Computed values

* BeCdGe2As4 in I-4: PET-OMat-S (machine-learned potential) bulk modulus 59 GPa
* HRhS2 in Pmn21: vdW-DF-cx bulk modulus 40 GPa
* Hf2GaN in P63/mmc: PET-OMAD-S (machine-learned potential) bulk modulus 152 GPa
* Ba2AuP in Fm-3m: PBEsol bulk modulus 44 GPa
* IrGa2 in Immm: MACE-MPA-0 (machine-learned potential) bulk modulus 156 GPa
* BeCN2 in I-4m2: PBEsol bulk modulus 123 GPa
* TaNbMoPd in F-43m: MACE-MPA-0 (machine-learned potential) bulk modulus 224 GPa
* VW2NbSi4 in Pmm2: PET-OMat-S (machine-learned potential) (remark: doubtful: it relaxed to a cell whose proportions differ from the given one's by over 8%) bulk modulus 183 GPa